Relaxed structures from a DFT study of a free-standing (100) film of 2 cation layers cut from α-PbO2-type (Pbcn) SnO2; indexed on a 4.7 × 5.7 × 5.2 Å cell, bare

They can include metastable forms, forms that only their symmetry keeps from distorting, and reference structures, such as a clean host or a free molecule. Many lattices were held, and may come from another functional. Learned potentials proposed many of the starting structures, and made any amorphous part.

A film (8 O and 4 Sn atoms), relaxed in r2SCAN+rVV10:
12
Lattice="5.2296 0 0 0 5.7302 0 0 0 18.5" pbc="T T F"
O 0.321 0.484 6.985
O 2.936 5.253 6.986
Sn 3.965 0.742 8.117
Sn 1.35 4.997 8.117
O 4.854 2.245 9.12
O 2.239 3.494 9.121
O 2.239 0.629 9.38
O 4.854 5.11 9.381
Sn 1.35 2.132 10.383
Sn 3.965 3.607 10.383
O 2.936 2.389 11.515
O 0.321 3.351 11.515
